Simulation summary

| Compound | Symmetry | Functional | Calculated E<sub>gap</sub> [eV] |
|---|---|---|---|
| KAg<sub>2</sub>VO<sub>4</sub> | I-42m | HSE06 | 2.78 |